Computed values

At the HSE level, a neutral Al-site vacancy (V_Al) (next to 3 As and 1 Sb) in Al6As5Sb [C222] (24-atom cell, from the pure elements) (remark: doubtful: it includes the strain energy of another functional's geometry) shows a formation energy of 4.20 eV.
At the PET-OMat-S (machine-learned potential) level, FeSb2O6 [P42/mnm] shows a V/N of 11.9 A^3/atom.
At the r²SCAN level, a neutral Mg-site vacancy (V_Mg) (site 3 of 3) in AlInMg3O6 [R3m] (33-atom cell, from the pure elements) shows a formation energy of 9.50 eV.
According to GGA-PBEsol, Fe substituting for Pt (Fe_Pt) in Cu3Au-type Ni3Pt (1 in 8) has a substitution energy of 0.09 eV.
According to HSE12+SOC, the (11-20) facet of Al3InP2As2 [R3m] (4.0 Å film) has an electron affinity of 3.38 eV.
According to PET-OMat-S (machine-learned potential), V3WCr [C2/m] has an E_f of -0.04 eV per atom.
According to HSE, a neutral vanadium-site vacancy (v_V) in VIn2MgO6 [R3] (40-atom cell) has a density of states N(E) averaged over approximately EF ± 0.4 eV of 0.089 states/eV per atom, a spin polarization P close to the Fermi level of -89.18 %, a total spin moment ms of the cell of 1 μ_B and a maximum spin magnetic moment on a single atom of 0.282 μ_B.
According to PBEsol+SOC, the (1 1 0) facet of CoRh2Ru [P4/mmm] (3.7 Å film) has a work function φ of 5.06 eV.